Computed values

- La2Pd2Si in Immm: r2SCAN+SOC E_f -0.88 eV atom⁻¹
- cubic ZnHfPtPd in F-43m, No. 216: TM (remark: doubtful: it includes the strain energy of another functional's geometry) E_f -0.77 eV atom⁻¹